Computed values

Formula & Space group & System & Functional & Remark & Effective mass of electrons [mₑ] \\
\hline
InVO$_{4}$ & Cmmm & - & mBJ & - & 1.17 \\
WMoSe4 & - & sheet, +2.25% uniaxial strain along a shortest lattice vector & GGA-PBE & - & 0.42 \\
MgScS$_{2}$I & I$\bar{4}$m2 & - & GGA-PBEsol & - & 0.95 \\
Na4RhO4 & I4/m & - & GGA-PBE & doubtful & 2.06 \\